1. monoclinic La₂O₉SiTi₂ (space group C2/m, No. 12): r²SCAN formation energy -3.52 eV/atom
2. orthorhombic Cd₃O₄Sr (space group Cmmm, No. 65): r²SCAN formation energy -1.67 eV/atom
3. TiAu3 (space group Pmmn): r²SCAN formation energy -0.36 eV/atom
4. trigonal Ba₇O₄₈ScTa₁₆ (space group P3̄1m, No. 162): r²SCANh formation energy -3.24 eV/atom
5. tetragonal In₃Se₄Tl (space group I422, No. 97): r²SCAN formation energy -0.62 eV/atom
6. AgCu2SbS4 (space group I-42m): r²SCAN formation energy -0.27 eV/atom
7. monoclinic BaCaO₆SrW (space group Cm, No. 8): HSE06 formation energy -2.83 eV/atom
8. orthorhombic CdHg₂SSe₂ (space group Cmc2₁, No. 36): r²SCAN+rVV10 formation energy -0.39 eV/atom
9. triclinic Nb₄₈PSi₁₅ (space group P1, No. 1): r²SCAN formation energy -0.50 eV/atom
10. orthorhombic PdTiZr (space group Amm2, No. 38): r²SCAN formation energy -0.42 eV/atom
11. Pd3Ga (space group Pm-3m): r²SCAN formation energy -0.45 eV/atom
12. hexagonal Hf₅Rh₃ (space group P6₃/mcm, No. 193): r²SCAN formation energy -0.68 eV/atom
13. ilmenite-type zinc metagermanate (space group R3̄, No. 148): r²SCAN formation energy -1.75 eV/atom
14. triclinic AgGe₁₆In₁₆Te₄₇ (space group P1, No. 1): r²SCAN+rVV10 formation energy -0.24 eV/atom
15. orthorhombic AgAsMoO₆ (space group P2₁2₁2₁, No. 19): r²SCAN formation energy -1.47 eV/atom
16. trigonal KPd₂Se₃ (space group P3̄m1, No. 164): r²SCAN formation energy -0.69 eV/atom